[r²SCAN] orthorhombic TiMo3B4 [Amm2] (remark: +0.30 eV on another face): adsorption energy of H2O less that of NH3 by r2SCAN = 0.099 eV